DFT-r2SCAN predicts that Mo at the coincidence interface of Cu(111) with cubic (3C) SiC(111) terminated by Si (most energetically favourable site, 1 impurity atom per 0.72 nm², cell matching 13:9, misorientation 13.9°, strain on SiC -1.4%/-1.4%) (remark: an idealized interface, with no sites tried inside the SiC) has a shortest Mo-C distance from the solute of 2.46 Å, a shortest Mo-Cu distance from the solute of 2.56 Å, a shortest Mo-Si distance from the solute of 2.57 Å, a Bader charge of the Mo solute of 0.52 e, a Hirshfeld magnetic moment of the Mo solute of 0.00 μB and a Voronoi volume of the Mo solute of 12.7 Å³.